According to r2SCAN, CsKH6HfO6 (R3) (remark: doubtful) has an orientationally averaged effective hole mass (harmonic average) of 2.731 m0.